Computed values

CdSc4P4S [R3m] by PBE0 -> theoretical min. direct gap 2.950 eV
RbScO2 [P63/mmc], pressure: 1.5 GPa by LDA (VWN) -> theoretical min. direct gap 3.776 eV
InGaAl4P2As4 [Cm], (100) biaxial strain, ε = +3% by mTASK -> theoretical min. direct gap 2.651 eV
NaNO3 (nitrate of soda) [R-3c], at the lattice parameters of AgNO3 by DFT (PBEsol) -> theoretical min. direct gap 3.342 eV
CsRbPdCl4 [Pmmm] by hybrid DFT (HSE06) -> theoretical min. direct gap 3.369 eV
GaAl2N2P [Cm] by B3LYP -> theoretical min. direct gap 1.656 eV
W2Mo2S7Se [P3m1], -1.5% biaxial strain in the (0001) plane by SCAN0 -> theoretical min. direct gap 2.863 eV
In4AlSb5 [I-4] by GW (G₀W₀@HSE06) -> theoretical min. direct gap 0.802 eV